monoclinic Sr2ZnTeO6 (C2/m) was studied in GGA-PBEsol, where its electron band mass equals 0.38 m₀.
Within PET-OMat-S (machine-learned potential), hexagonal intermetallic CaIn2 (P63/mmc) (biaxial ε_∥ = +1%, (10-10) plane) is found to have an elastic strain energy of 1.194 meV/atom and an average in-plane stress (tensile positive) of 0.677 GPa.